Calculations on a nanosheet of Re2SSe3 with PBE (remark: doubtful) yield a work function of 4.11 eV.

With PBEsol, we obtain for a 2D sheet of VTe$_{2}$ (keeping the CrTe$_{2}$ lattice) a work function of 4.69 eV.

Calculations on a 2D sheet of TaS$_{2}$ with optB88-vdW yield a work function of 5.30 eV.

Calculations on a 2D sheet of VSe$_{2}$ with LDA yield a work function of 5.27 eV.

With PBE, we obtain for a 2D sheet of MoS$_{2}$ (keeping the VS$_{2}$ lattice) a work function of 5.08 eV.

With revPBE, we obtain for a 2D sheet of VHf$_{3}$Se$_{8}$ (+1.6% in-plane biaxial strain) (remark: doubtful) a work function of 5.17 eV.

With r2SCAN, we obtain for a 2D sheet of CrMnS$_{2}$Br$_{2}$ (remark: doubtful) a work function of 5.56 eV.

With PW91, we obtain for a 2D sheet of NbOS a work function of 6.04 eV.

Calculations on a 2D sheet of WPI with LDA (remark: doubtful) yield a work function of 3.30 eV.

Calculations on a 2D sheet of C with PBEsol (remark: doubtful) yield a work function of 4.31 eV.

Calculations on a 2D sheet of Nb$_{2}$PdSe$_{6}$ (keeping the PdNb$_{2}$S$_{6}$ lattice) with r2SCAN yield a work function of 5.23 eV.

With PBE, we obtain for a 2D sheet of MnSSe (remark: doubtful) a work function of 5.07 eV.

Calculations on a 2D sheet of GaSbTe$_{3}$ with r2SCAN yield a work function of 5.14 eV.

Calculations on a 2D sheet of In$_{2}$STe$_{2}$ with PBEsol (remark: doubtful) yield a work function of 5.63 eV.

Calculations on a 2D sheet of CrTe$_{2}$ (uniaxially strained by -1.6% along a shortest lattice vector) with r2SCAN yield a work function of 5.39 eV.

With LDA, we obtain for a 2D sheet of ordered TiS$_{0.5}$Se$_{1.5}$ (+0.75% in-plane uniaxial strain perpendicular to the shortest lattice vector) a work function of 5.61 eV.